Within MACE-MPA-0 (machine-learned potential), AuIrNdSi3 (#187) (remark: without LO-TO splitting) is found to have a highest zone-center phonon frequency of 331 cm⁻¹.
Within PBE+D3(BJ), AlGaNAs (#160) (ε = +1% along [0001], all other strain components zero) is found to have a density of states within about 0.2 eV of the Fermi level of 0.160 states/eV per atom and a mean Fermi velocity of 4.906 10⁵ m/s.
CuInO2 (Pna21) was studied in r²SCAN+rVV10 (remark: doubtful: it includes the strain energy of another functional's geometry), where its energy relative to the P4mm structure equals -163.4 meV/atom.
ZnLiSb (#129) was studied in PBE, where its volume equals 21 Å³ per atom.